Computed values

CsHg₂InSe₄ (space group I222); SOGGA; hole conductivity effective mass (directional harmonic mean) 1.454 m_0